Calculated properties

crystal & symmetry & system & functional & remark & IP [eV] & measured \\
\hline
zirconium dioxide (ZrO$_2$) & P4$_2$/nmc, No. 137 & (100) surface, 14.3 Å film & HSE06@PBE & doubtful: the cells may differ in a second way, such as a distortion that only some of them made, so their differences needn't come from the stated change & 6.95 & - \\
SnGeS$_2$Se$_2$ & - & free-standing 2D crystal & PBE & - & 5.93 & - \\
MgBe$_3$O$_4$ & Cm, No. 8 & (010) surface, 4.3 Å film & PBEsol+D3(BJ) & - & 5.85 & - \\
geikielite (magnesium titanate) & R$\bar{3}$, No. 148 & (0001) surface, 13.9 Å film & HSEsol & - & 6.80 & - \\
ThCr2Si2-type BaRu2As2 & I4/mmm & (101) surface, 3.9 Å film & PBEsol & - & 4.31 & - \\
rock-salt silver chloride & - & (001) surface, 5.4 Å film & HSE03 & - & 6.49 & AgCl (Fm-3m): ionisation energy 6 eV (photoemission threshold) \\
Cd$_2$ZnSe$_3$ & I$\bar{4}$m2, No. 119 & (100) surface, 6.4 Å film & PBE+D3(BJ) & - & 5.65 & - \\
BaSnS2 & P21/c & (010) surface, 12.5 Å film & HSE06@PBE & - & 4.31 & - \\
NiAs-type magnesium telluride & - & (10$\bar{1}$0) surface, 18.1 Å film & r2SCAN & - & 5.94 & - \\
Zn2GeP2Cl2 & C2 & sheet, 1 layer & revPBE+D3(BJ) & doubtful & 4.85 & - \\
BaMgC2O6 & R-3m & (11-20) surface, 10.1 Å film & PBE0@PBE & - & 8.33 & - \\
MgZnSe2 & - & (11-20) film, about 8 Å thick, with O for the outermost Se & HSE06@PBE & - & 6.37 & - \\
Sr2NF & R-3m & (11-20) surface, 5.7 Å film & PBE & - & 2.45 & - \\
Tl4H3F & - & sheet & PBE & doubtful & 4.47 & - \\
2H-vanadium disulfide & - & free-standing 2D crystal, 1 layer & PBE+D3(BJ) & - & 5.94 & - \\
SnGePCl & Pmn2$_1$, No. 31 & free-standing 2D crystal, 1 layer & PBE+D2 & - & 5.57 & - \\